Computed values

## NH2/NH-terminated β-Si3N4(0001) (6.0 NH2 nm⁻², 6.0 NH nm⁻²), band of the N-H stretch of hydrogen-bonded NH bonded to two Si (2 modes per cell) at the reacting site after the step N-H* + SiMe2(NMe2)2 → N-SiMe(NMe2)2* + CH4, 1.5 nm² surface cell
r²SCAN+rVV10 results
remark: such values missed their lab check in r2SCAN+rVV10; the product may have lower forms
position of the band's lowest-lying mode in the harmonic approximation: 3322 cm-1
highest harmonic frequency in the band: 3344 cm-1
harmonic vibrational frequency for an electric field normal to the surface: 3343 cm-1
harmonic vibrational frequency (E ∥ surface): 3331 cm-1

## gas-phase reaction [ZnHEt]2 → 2 ZnHEt
a collision-limit estimate on ωB97M-V//PBE0-D3(BJ) results
remark: not checked against measurements; at the collision or kT/h limit
maximum possible log10 k∞ at 200 °C, k∞ in s⁻¹: 13.0

## SiFN(CH3)2* → N(CH3)2* + SiF* on Si-terminated RhSi(011) (MnP type, lattice parameters b < a < c)
rev-vdW-DF2 results
breaking N-Si bond distance at the TS: 2.63 Å
magnitude of the TS imaginary frequency with the slab atoms held fixed: 137 cm-1
transition-state net Bader charge of the adsorbate: -0.10 e
zero-point vibrational energy correction to the forward reaction barrier: -0.05 eV

## an adlayer of atomic P on Ir(111), 1.03 nm² cell
r²SCAN+rVV10//rev-vdW-DF2 results
remark: the surface itself rearranges; at best metastable in rev-vdW-DF2
average formation energy per adsorbed species at 16.5 per square nanometre, relative to PH3 and H2 in the gas phase: -0.93 eV

## the gas-phase ligand exchange ScBr3 + Zn(C2H5)2 → Sc(C2H5)Br2 + Zn(C2H5)Br
collision-limit rate theory on PW6B95-D3(BJ)//ωB97X-D3(BJ) results
remark: not checked against measurements; no saddle was found, and the real rate may be far lower
log10 k∞ at 100 °C (upper limit, k∞ in cm³ molecule⁻¹ s⁻¹): -11.4
log10 k∞ at 200 °C (upper limit, k∞ in cm³ molecule⁻¹ s⁻¹): -10.9
log10 k∞ at 300 °C (upper limit, k∞ in cm³ molecule⁻¹ s⁻¹): -10.5
log10 k∞ at 400 °C (upper limit, k∞ in cm³ molecule⁻¹ s⁻¹): -10.3

## gas-phase dissociative ionization e⁻ + TaO(OMe)3 → Ta(OMe)3 + O⁺ + 2 e⁻
PBE0-D3(BJ)//ωB97X-D3(BJ) results
remark: not checked against measurements
reaction threshold energy from thermochemistry at 0 K: 21.66 eV

## N on O's site in amorphous InGaZnO4 (cooled at 3 K/ps), at an O site originally bonded to Ga at 1.84 Å, Ga at 1.86 Å, In at 2.20 Å
DD-PBE0 results
remark: a learned potential made the glass; not checked against measurements, and a related check on crystals missed; a single hole may be bound too weakly; one site in one model
(1-/0) thermodynamic transition level below the conduction band edge: 1.62 eV
(1-/0) thermodynamic transition level above the valence band edge: 2.05 eV

## the reaction 6 Al(CH3CH(CH2)CH3)3(g) + Ti(N(CH3)2)2Cl2(g) → TiAl2(s) + 2 Al(CH3CH(CH2)CH3)2(N(CH3)2)(g) + 2 Al(CH3CH(CH2)CH3)2Cl(g) + 5 CH3CH(CH3)CH3(g) + 5 CH3C(CH2)CH3(g)
ωB97M-V with measured sublimation enthalpies and rev-vdW-DF2's formation energy of the solid results
remark: this method missed its lab check
ΔH(298 K) of reaction: -1.22 eV